Simulation summary

crystal & space group & system & theory & remark & result \\
\hline
B₂GaInN₄ & I4̄2m & under uniaxial strain of +1.6% in the [001] direction & r2SCAN & - & strain-induced change in total energy 2.561 meV atom⁻¹; σ_uniaxial (tensile > 0) 5.818 GPa \\
Mg₂O₃Zn & Immm & uniaxially strained by +1.6% along [001], zero transverse strain & PET-OMat-S (machine-learned potential) & - & strain-induced change in total energy 2.202 meV atom⁻¹; σ_uniaxial (tensile > 0) 4.451 GPa \\
Al₂In₂P₃Sb & R3m & +2% equibiaxial strain in (112̄0) & PET-OMat-S (machine-learned potential) & - & strain-induced change in total energy 7.412 meV atom⁻¹; average in-plane normal stress (+ tensile, − compressive) 2.285 GPa \\
Cl₅Fr₂NbSe & I4mm & uniaxially strained by +3% along [001], zero transverse strain & PBEsol & - & strain-induced change in total energy 1.235 meV atom⁻¹; σ_uniaxial (tensile > 0) 0.405 GPa \\
ω-Ti & - & under uniaxial strain of -1.2% in the [11̄00] direction & GFN1-xTB (tight binding) & - & strain-induced change in total energy 0.960 meV atom⁻¹; σ_uniaxial (tensile > 0) -2.030 GPa \\
rock-salt NaF & Fm-3m & +3% biaxial strain in the (111) plane, other dimensions held & r2SCAN & - & strain-induced change in total energy 8.506 meV atom⁻¹; average in-plane normal stress (+ tensile, − compressive) 3.563 GPa \\
Pt₂Si₂TiZr & P4̄m2 & -2.4% equibiaxial strain in (100) & MS1 & - & strain-induced change in total energy 20.59 meV atom⁻¹; average in-plane normal stress (+ tensile, − compressive) -8.065 GPa \\
half-Heusler BiCoZr & - & under uniaxial strain of +2% in the [110] direction & r2SCAN & - & strain-induced change in total energy 3.890 meV atom⁻¹; σ_uniaxial (tensile > 0) 3.151 GPa \\
rhombohedral BiFeO₃ & - & -2% equibiaxial strain in (0001) & MACE-MPA-0 (machine-learned potential) & - & strain-induced change in total energy 9.555 meV atom⁻¹; average in-plane normal stress (+ tensile, − compressive) -5.877 GPa \\
Co₃Si & P6₃/mmc & +1% equibiaxial strain in (101̄0) & PET-MAD-S 1.6 (machine-learned potential) & - & strain-induced change in total energy 2.937 meV atom⁻¹; average in-plane normal stress (+ tensile, − compressive) 4.628 GPa \\
GaTi₅ & Cmmm & uniaxially strained by +3% along [001], zero transverse strain & SevenNet-0 (machine-learned potential) & doubtful: it relaxed to a cell whose proportions differ from the given one's by over 8% & strain-induced change in total energy 6.058 meV atom⁻¹; σ_uniaxial (tensile > 0) 3.755 GPa \\
monoclinic BaBiO₃ & C2/m & -1% equibiaxial strain in (001) & PBEsol & - & strain-induced change in total energy 1.733 meV atom⁻¹; average in-plane normal stress (+ tensile, − compressive) -1.716 GPa \\
BaZnO2 & Cmcm & -1% biaxial strain in the (001) plane & r2SCAN & - & strain-induced change in total energy 2.356 meV atom⁻¹; average in-plane normal stress (+ tensile, − compressive) -2.387 GPa \\
α-B & R3̄m & +2.4% biaxial strain parallel to (0001), zero out-of-plane strain & MACE-MPA-0+D3(BJ) (machine-learned potential) & - & strain-induced change in total energy 12.40 meV atom⁻¹; average in-plane normal stress (+ tensile, − compressive) 11.53 GPa \\
MoSe₂Te₆W₃ & P3m1 & under uniaxial strain of -1.2% in the [11̄00] direction & r2SCAN+rVV10 & - & strain-induced change in total energy 1.615 meV atom⁻¹; σ_uniaxial (tensile > 0) -1.787 GPa \\
InGaSe2 & P3m1 & +1.5% shear strain between [11-20] and [0001] & vdW-DF & - & strain-induced change in total energy 0.126 meV atom⁻¹; shear stress 0.074 GPa \\
Mg₃S₂SeTe₃Zn₃ & Cm & under uniaxial strain of -1% in the [010] direction & GAM & - & strain-induced change in total energy 0.542 meV atom⁻¹; σ_uniaxial (tensile > 0) -0.564 GPa \\
Zr2MoAu & P4/mmm & +0.75% shear strain between [100] and [001] & PET-MAD-S 1.6 (machine-learned potential) & - & strain-induced change in total energy 0.214 meV atom⁻¹; shear stress 0.402 GPa \\
AcCuOTe & P4/nmm & +2% biaxial strain parallel to (001), zero out-of-plane strain & TM & - & strain-induced change in total energy 8.779 meV atom⁻¹; average in-plane normal stress (+ tensile, − compressive) 3.377 GPa \\
AlN₂Sc & Pmmn & uniaxially strained by +3% along [100], zero transverse strain & r2SCAN & - & strain-induced change in total energy 13.63 meV atom⁻¹; σ_uniaxial (tensile > 0) 14.61 GPa \\
PtSe₆SnTi & P3m1 & +3.6% biaxial strain parallel to (0001), zero out-of-plane strain & HSE06+D3(BJ) & - & strain-induced change in total energy 30.68 meV atom⁻¹; average in-plane normal stress (+ tensile, − compressive) 5.854 GPa \\
Al₂CaTe₄ & P4/nbm & -0.5% equibiaxial strain in (001) & WC & - & strain-induced change in total energy 0.375 meV atom⁻¹; average in-plane normal stress (+ tensile, − compressive) -0.313 GPa \\
CuAu-ordered GaInP₂ & P4̄m2 & under uniaxial strain of +1% in the [001] direction & rVV10 & - & strain-induced change in total energy 0.497 meV atom⁻¹; σ_uniaxial (tensile > 0) 0.713 GPa \\
GaAlNP & P3m1 & -2.25% uniaxial strain along [11-20] & HSE06 & - & strain-induced change in total energy 3.731 meV atom⁻¹; σ_uniaxial (tensile > 0) -3.556 GPa \\
CaSn₂ & P3̄m1 & under uniaxial strain of +3% in the [112̄0] direction & optPBE-vdW & - & strain-induced change in total energy 2.708 meV atom⁻¹; σ_uniaxial (tensile > 0) 0.922 GPa \\
Ba₂SSeTe₂ & P1 & +2.4% equibiaxial strain in (001) & vdW-DF & - & strain-induced change in total energy 6.176 meV atom⁻¹; average in-plane normal stress (+ tensile, − compressive) 1.005 GPa \\
AgHg₂InS₄ & I4̄2m & under uniaxial strain of +3% in the [001] direction & r2SCAN & - & strain-induced change in total energy 1.718 meV atom⁻¹; σ_uniaxial (tensile > 0) 0.751 GPa \\
AlH₆NaSr & F4̄3m & applied [001]–[110] shear of +4.5% & PET-MAD-S 1.6 (machine-learned potential) & - & strain-induced change in total energy 1.916 meV atom⁻¹; shear stress 1.234 GPa \\
CaO & - & under uniaxial strain of +1.5% in the [110] direction & r2SCAN & - & strain-induced change in total energy 1.755 meV atom⁻¹; σ_uniaxial (tensile > 0) 2.861 GPa \\
cubic BN & - & uniaxially strained by +3.6% along [111], zero transverse strain & PBEsol & - & strain-induced change in total energy 21.55 meV atom⁻¹; σ_uniaxial (tensile > 0) 31.50 GPa \\
Cd5Hg2S6Se & Imm2 & +1% uniaxial strain along [100] & r2SCAN & - & strain-induced change in total energy 0.372 meV atom⁻¹; σ_uniaxial (tensile > 0) 0.456 GPa \\
Na₂P₂Th & P3̄m1 & under uniaxial strain of +4.5% in the [0001] direction & PET-OMat-S+D3(BJ) (machine-learned potential) & - & strain-induced change in total energy 6.733 meV atom⁻¹; σ_uniaxial (tensile > 0) 1.973 GPa \\